Calculations on an extra Ba atom in organosilicate glass (SiCOH) with one methyl group to each Si (for q = +1, averaged over cells with only the lowest-energy site of each counted) with r2SCAN (remark: the glass is a bond-switching model) yield an atoms-in-molecules (AIM) charge on Ba of 1.20 e and a total spin moment M_tot of 1 μ_B.